Simulation summary

GeSi4C [#8] / r²SCAN+SOC / density of states within about 0.4 eV of the Fermi level 0.099 states/eV per atom
CoPtCu10 [C2/m] / DFT (PBEsol) / density of states within about 0.4 eV of the Fermi level 0.581 states/eV per atom / spin polarisation near the Fermi level -42.81 % / shear modulus (Hill average) 62.95 GPa / Young's modulus (Hill average) 169.2 GPa / highest zone-centre vibration of the computed cell 267.4 cm⁻¹ / largest spin moment on one atom 1.349 μB
Pt8Ni2ZnHg [#139] / GAM / density of states within about 0.4 eV of the Fermi level 1.021 states/eV per atom / spin polarisation near the Fermi level -39.29 % / largest spin moment on one atom 0.946 μB / energy of mixing from Pt4NiZn and Pt4NiHg in the P4/mmm structure 17.06 meV/atom
RuCd2 [#140] / optB86b-vdW / density of states within about 0.4 eV of the Fermi level 0.663 states/eV per atom
PdTa2S4Se2 [#12] / rVV10 / density of states within about 0.4 eV of the Fermi level 0.169 states/eV per atom
PdNi2ZnCd2 [I4mm] / AM05 / density of states within about 0.4 eV of the Fermi level 0.431 states/eV per atom / energy of mixing from PdNi2Zn3 and PdNi2Cd3 in the P4/mmm structure 30.65 meV/atom
BeAg2GeTe4 [#121] / rVV10 / density of states within about 0.4 eV of the Fermi level 0.345 states/eV per atom
NbWRuNi [#2] / r²SCAN+rVV10 / density of states within about 0.4 eV of the Fermi level 0.707 states/eV per atom